DFT results

With r²SCAN, we obtain for cleavage on the (100) plane of MgO (Fm-3m) (cut between atomic planes 2.10 Å apart, with Mg and O outermost on both sides) (remark: on a k-mesh that may miss the band edges) a theoretical band gap (at a rigid opening of 0.15 Å) of 5.61 eV, a theoretical band gap (at a rigid opening of 0.3 Å) of 5.46 eV, a theoretical band gap (at a rigid opening of 0.38 Å) of 5.36 eV, a theoretical band gap (at a rigid opening of 0.45 Å) of 5.27 eV, a theoretical band gap (at a rigid opening of 0.6 Å) of 5.06 eV and a theoretical band gap (at a rigid opening of 0.8 Å) of 4.76 eV.